Computed values

With r2SCAN+rVV10, we obtain for orthorhombic PtGe (101) on a tetragonal Cu₂CdSnTe₄ (101) substrate a shortest interfacial contact distance of 2.57 angstrom and an interface dipole Δ of 0.01 eV. With r2SCAN+rVV10, we obtain for P6/mmm AlB2(10-11) on Imma BaPbO3(001) a shortest interfacial contact distance of 1.49 angstrom and an interface dipole Δ of -0.59 eV. Calculations on cubic ThSe (100) on a hexagonal Si₃N₄ (101̄0) substrate with r2SCAN+rVV10 yield a shortest interfacial contact distance of 2.25 angstrom and an interface dipole Δ of -2.10 eV. With r2SCAN+rVV10, we obtain for cubic CoSi₂ (111) on a rhombohedral KNdTe₂ (101̄4) substrate a shortest interfacial contact distance of 2.69 angstrom and an interface dipole Δ of 1.25 eV.